{"compound": "AgCuCdSiTe4", "space_group": "I-4", "system": "Au substituting for Cd, 1 in 5", "method": "DFT-HSE06", "substitution energy [eV]": 1.30}
{"compound": "α-magnesium sesquicarbide", "system": "Re substitutional on Mg, 1 out of 16", "method": "MACE-MPA-0 (machine-learned potential)", "substitution energy [eV]": 1.79}
{"compound": "Hg6SSe5", "space_group": "P1, #1", "system": "P substitutional on Se (site 5 of 5), 1 out of 10", "method": "DFT (LDA)", "remark": "doubtful: it includes the strain energy of another functional's geometry", "substitution energy [eV]": 0.80}
{"compound": "Pd2B", "space_group": "Pnnm, #58", "system": "C substitutional on B, 1 out of 8", "method": "r²SCAN+SOC", "remark": "doubtful: it includes the strain energy of another functional's geometry", "substitution energy [eV]": 1.86}
{"compound": "thallium pentaphosphide", "space_group": "Pmc21, #26", "system": "Si substitutional on P (site 4 of 8), 1 out of 20", "method": "PET-OMat-S (machine-learned potential)", "substitution energy [eV]": 0.91}
{"compound": "ordered Si0.5Sn0.5", "space_group": "Pm, #6", "system": "Bi substitutional on Sn (site 3 of 6), 1 out of 12", "method": "DFT-r2SCAN", "remark": "doubtful", "substitution energy [eV]": 0.73}
{"compound": "HfPdAgAl", "space_group": "F-43m, #216", "system": "Sn substitutional on Al, 1 out of 8", "method": "DFT-r2SCAN", "substitution energy [eV]": 0.42}
{"compound": "tantalum diselenide", "space_group": "P-6m2, #187", "system": "Re substitutional on Ta (site 3 of 3), 1 out of 12", "method": "rVV10", "substitution energy [eV]": 1.00}
{"compound": "Ru2O5", "space_group": "C2/c, #15", "system": "Cl substitutional on O (site 3 of 3), 1 out of 20", "method": "BLYP", "remark": "doubtful: it includes the strain energy of another functional's geometry", "substitution energy [eV]": 2.43}
{"compound": "ScTaCr4", "space_group": "F-43m", "system": "Hf substituting for Sc, 1 in 4", "method": "mBEEF", "substitution energy [eV]": -0.76}
{"compound": "ordered MoSe0.5Te1.5", "space_group": "P2/m, #10", "system": "P substitutional on Se, 1 out of 4", "method": "r²SCAN+rVV10", "remark": "doubtful", "substitution energy [eV]": 1.12}
{"compound": "HfPt2S2Se4", "space_group": "P3m1, #156", "system": "Cl substitutional on S (next to 3 Hf), 1 out of 8", "method": "PET-OMat-S+D3(BJ) (machine-learned potential)", "substitution energy [eV]": -0.11}
{"compound": "IrPtNi4Al6", "space_group": "P1, #1", "system": "Hg substitutional on Al (site 4 of 6), 1 out of 18", "method": "DFT-HSE06", "substitution energy [eV]": 2.33}
{"compound": "Nb2GaC MAX phase", "space_group": "P63/mmc", "system": "Au substituting for Nb, 1 in 16", "method": "DFT-HSE06", "substitution energy [eV]": 3.65}
{"compound": "HfPd2In", "space_group": "P4/mmm, #123", "system": "Pb substitutional on In, +1.6% biaxial strain in the (001) plane (indexed on the ordered cell), 1 in 8", "method": "DFT-r2SCAN", "substitution energy [eV]": 0.47}
{"compound": "IrCoCu2Al6", "space_group": "P3m1, #156", "system": "Au substitutional on Ir, 1 out of 4", "method": "vdW-DF", "remark": "doubtful: it includes the strain energy of another functional's geometry", "substitution energy [eV]": 1.63}